DFT results

Calculations on a free-standing α-Al$_2$O$_3$(10$\bar{1}$0) slab (corundum, R$\bar{3}$c) with 12 cation layers (hkl in the 4.8 × 4.8 × 13.0 Å cell setting, O → 2 F substitution at a coverage of 3 per 62 Å² on each surface) with r²SCAN+rVV10 (remark: not checked against measurements) yield a surface stress along the 4.75 Å cell edge (tensile positive) of -1.84 N/m, a surface stress σ$_s$ perpendicular to the 4.75 Å cell vector (negative if compressive) of 0.02 N/m and a surface shear stress magnitude along the 4.75 Å cell vector of 0.01 N/m.